Computed values

Compound & Space group & System & Method & Remark & Result \\
\hline
β-SiC & - & Fe$_{\mathrm{C}}$, net charge +3, 3 unpaired e⁻, Fe relaxes off-site to a V-Fe_i-like complex, 1E20 defects/cc, no scattering by free electrons or holes & r²SCAN + T-matrix and Boltzmann transport & this method missed its lab check on dopants that give free carriers; the defect's scattering is probably a little low; leaves out scattering by the defect's spin or reorientation & mean phonon-defect scattering rate τ⁻¹ at a frequency of 2 THz 0.73 ns⁻¹; mean phonon-defect scattering rate τ⁻¹ at a frequency of 3 THz 6.7 ns⁻¹; mean phonon-defect scattering rate τ⁻¹ at a frequency of 4 THz 150 ns⁻¹; mean phonon-defect scattering rate τ⁻¹ at a frequency of 6 THz 210 ns⁻¹; mean phonon-defect scattering rate τ⁻¹ at a frequency of 8 THz 230 ns⁻¹; mean phonon-defect scattering rate τ⁻¹ at a frequency of 12 THz 180 ns⁻¹ \\
beta-Ga$_2$O$_3$ & - & As$_{\mathrm{i}}$, charge +5, defect conc. 1E20 cm-3, w/o free-carrier scattering & PBEsol (partly with r²SCAN force constants) + T-matrix and Boltzmann transport & the same calculation in r2SCAN missed its lab check on dopants that give free carriers; the defect's scattering is probably a little low; the longest shear waves are probably too slow & mean phonon-defect scattering rate τ⁻¹ at a frequency of 1 THz 3.6 ns⁻¹ \\
ZnInGaO$_4$ & No. 160 & vacancy on the O sublattice, ordered crystal model, O site in a 1 Ga/3 In coordination shell, defect charge q = +2, N$_{def}$ = 1×10^20 cm^-3, phonon-electron scattering omitted & PBEsol (partly with r²SCAN force constants) + T-matrix and Boltzmann transport & the same calculation in r2SCAN missed its lab check on dopants that give free carriers; the defect's scattering is probably a little low; the real, disordered material conducts heat much less well; a lower structure may have been missed; this charge state may not be the stable one & mean phonon-defect scattering rate τ⁻¹ at a frequency of 0.5 THz 0.031 ns⁻¹; mean phonon-defect scattering rate τ⁻¹ at a frequency of 1 THz 0.52 ns⁻¹; mean phonon-defect scattering rate τ⁻¹ at a frequency of 1.5 THz 2.7 ns⁻¹ \\
zinc-blende InP & - & B$_{\mathrm{P}}$, charge state 0, 2 unpaired spins, defect concentration 1e20 cm⁻³ & PBEsol (partly with r²SCAN force constants) + T-matrix and Boltzmann transport & the same calculation in r2SCAN missed its lab check; leaves out scattering by the defect's spin or reorientation; rough, as its electronic state depends on the k-points; sensitive to a small gap between the defect's levels & mean phonon-defect scattering rate τ⁻¹ at a frequency of 0.5 THz 0.14 ns⁻¹; mean phonon-defect scattering rate τ⁻¹ at a frequency of 1 THz 6.4 ns⁻¹; mean phonon-defect scattering rate τ⁻¹ at a frequency of 1.5 THz 60 ns⁻¹; mean phonon-defect scattering rate τ⁻¹ at a frequency of 2 THz 73 ns⁻¹; mean phonon-defect scattering rate τ⁻¹ at a frequency of 3 THz 8.5 ns⁻¹ \\